wurtzite GaN (P63mc), Mg on Ga's site next to Zn on Ga's site, charge 0, spin 1, about Cs symmetry, nucleus: Ga with 4 N at 1.91 to 1.96 Å, 3.88 Å from the atom with the most spin, mean of 2 alike
functional: hybrid DFT (HSE06)
remark: probably depends on the cell's size
C<sub>Q</sub>(⁶⁹Ga): -10.9 MHz
asymmetry of the EFG tensor: 0.20
Voronoi atomic spin population ρ: -0.001 electrons
N<sub>s</sub>↑ − N<sub>s</sub>↓ in the atom's PAW sphere: -0.002 electrons
N<sub>d</sub>↑ − N<sub>d</sub>↓ in the atom's PAW sphere: 0.004 electrons

monoclinic Ga<sub>2</sub>O<sub>3</sub>, Ga-site Re (Re<sub>Ga</sub>), charge +2, spin 1, on the Ga site with 6 O at a mean 2.00 Å, about C1 symmetry, nucleus: Ga with 6 O at 1.90 to 2.19 Å, 3.18 Å from the atom with the most spin
functional: DD-PBE0 on HSE06 geometries
C<sub>Q</sub>(⁶⁹Ga): 13.6 MHz
Voronoi atomic spin population ρ: 0.008 electrons